First-principles data

| Formula | Symmetry | System | Theory | Remark | Result |
|---|---|---|---|---|---|
| Ag1 Cs1 Te3 Th1 | Cmcm, no. 63 | - | r²SCAN | - | total magnetic moment per atom 0.00 μB per atom |
| La6MoO12 | R-3 | - | r²SCAN | - | modulus of rigidity 54 GPa; Young's modulus E 141 GPa |
| 2H-NbTe2 | P63/mmc | (0001) surface, slab: large | r²SCAN | - | ΔE_O* (r2SCAN) 0.44 eV; OOH adsorption energy (r2SCAN) 4.61 eV; r²SCAN adsorption energy difference ΔE_O − ΔE_OOH -4.16 eV |
| ordered SnTe<sub>0.5</sub>S<sub>0.5</sub> | P2<sub>1</sub>/m, no. 11 | - | r²SCAN+rVV10 | - | calculated band gap 0.61 eV |
| Cs11Be3Ge4F13 | R3 | (10-10) surface | r²SCAN | may be polar | surface energy 0.20 J m⁻² |
| (0001) Cd2 Ni6 Sn2 Tl1 surface | R-3m, no. 166 | - | RPBE | relaxed again to a volume 8% larger than its try's | DFT-RPBE adsorption energy E<sub>ads</sub> of H 0.50 eV |
| (110) Au2 Ta3 surface | I4/mmm, no. 139 | - | r²SCAN+rVV10 | - | surface energy 2.36 J m⁻² |
| Ba3 Ca2 Ge3 | Cmcm, no. 63 | - | r²SCAN | - | ρ 4.34 g/cm3; ΔE vs. competing phases 95 meV/atom; E<sub>coh</sub> 3.36 eV per atom; DOS at the Fermi level 0.03 per eV per atom |
| Li11Zr24N36H | Pmm2 | no spin | r²SCAN | - | ρ 5.44 g/cm3; E<sub>coh</sub> 6.24 eV per atom |
| CePa3C4 | P4/mmm | - | r²SCAN+rVV10 | - | K<sub>0</sub> 165 GPa |
| Zn3B2N4 | R-3m | - | HSE | - | total magnetic moment per atom 0.00 μB per atom |
| Ga2 O8 Sb1 Ta1 | C2/c, no. 15 | - | r²SCAN | - | heat of formation -2.22 eV per atom |